Calculated properties

| crystal | symmetry | theory | shear modulus (Hill average) [GPa] | Young's modulus (Hill average) [GPa] | highest zone-centre vibration of the computed cell [cm⁻¹] | energy of mixing from Ti5Mo3 and Ti5Re3 in the Pmm2 structure [meV/atom] | Poisson's ratio (Hill average) | longitudinal speed of sound in a polycrystal [km/s] |
|---|---|---|---|---|---|---|---|---|
| orthorhombic Mo2ReTi5 | Pmm2, no. 25 | PET-OMAD-S (machine-learned potential) | 41.76 | 114.1 | 262.6 | -0.360 | 0.366 | 4.914 |